DFT results

compound & symmetry & theory & result \\
\hline
ZrTi2Sb & Cmcm & DFT-r2SCAN & transport spin polarisation Pt (negative for minority spin) 0.00 %; ωp,min over all directions 1.86 eV; maximum directional plasma frequency ωp,max 3.59 eV; ρλ product 20.3 10⁻¹⁶ Ω m²; ρ0λ along the optimal transport axis 15.8 10⁻¹⁶ Ω m²; resistivity × electron MFP, worst axis 47.1 10⁻¹⁶ Ω m² \\
Hf(SeO4)2 & Pnma & DFT-r2SCAN & net spin moment 0.00 μ_B/atom \\